Crystal	Space group	System	Functional	Result
orthorhombic InGa₃Al₂Sb₆	No. 21	-	r²SCAN	lowest optical phonon at the zone centre (negative if imaginary) 51.51 cm⁻¹; mean lattice thermal conductivity at 300 K 19.28 W/(m K); mean lattice thermal conductivity at 300 K with a single isotope of each element 19.50 W/(m K)
cinnabar-type mercury(II) telluride	-	+3.6% shear strain between [11-20] and [0001]	HSE06	lowest optical phonon at the zone centre (negative if imaginary) 16.32 cm⁻¹